First-principles data

Formula & Space group & Functional & Average LO phonon energy [meV] \\
\hline
SrB2C2 & I4/mcm & DFT-r2SCAN & 71 \\
perovskite SrHfS3 & Pnma & DFT-r2SCAN & 36 \\
BTe & #166 & r2SCAN+rVV10 and r2SCAN & 61 \\
antimonselite (antimony(III) selenide) & - & r2SCAN+rVV10 and r2SCAN & 18 \\
cubic ZrO2 & Fm-3m & DFT-r2SCAN & 82 \\
gittinsite (CaZrSi$_{2}$O$_{7}$) & - & DFT-r2SCAN & 70 \\
NaTmS2 & R-3m & DFT-r2SCAN & 38 \\
Sr3SnS4 & Pmm2 & r2SCAN+rVV10 and r2SCAN & 28 \\
La$_{3}$Sc$_{5}$O$_{12}$ & #230 & DFT-r2SCAN & 65 \\
Sr$_{3}$GaP$_{3}$ & #64 & r2SCAN+rVV10 and r2SCAN & 33 \\
Sr$_{2}$ZnBiN & #11 & r2SCAN+rVV10 and r2SCAN & 30 \\
Al$_{2}$TeSe$_{4}$ & #87 & r2SCAN+rVV10 and r2SCAN & 27 \\
Cu$_{2}$InAlSe$_{4}$ & #121 & DFT-r2SCAN & 28 \\
NdEr3S6 & P21/m & DFT-r2SCAN & 37 \\
ThTe$_{3}$ (thorium tritelluride) & #11 & r2SCAN+rVV10 and r2SCAN & 15 \\
Mg2ZnBN3 & P63/mmc & DFT-r2SCAN & 72 \\
ScSe$_{2}$ & #2 & r2SCAN+rVV10 and r2SCAN & 32 \\
BiSeI (bismuth selenide iodide) & #62 & r2SCAN+rVV10 and r2SCAN & 13 \\
La$_{5}$GaSe$_{8}$ & #82 & r2SCAN+rVV10 and r2SCAN & 20 \\
Ga$_{5}$As$_{3}$S$_{3}$ & #25 & DFT-r2SCAN & 33 \\
SiSeS & Ima2 & r2SCAN+rVV10 and r2SCAN & 59 \\
InGaSe$_{3}$ & #36 & r2SCAN+rVV10 and r2SCAN & 26 \\
CuC$_{6}$N$_{2}$H$_{4}$SCl & #46 & r2SCAN+rVV10 and r2SCAN & 19 \\
KPrF$_{4}$ & #62 & DFT-r2SCAN & 48 \\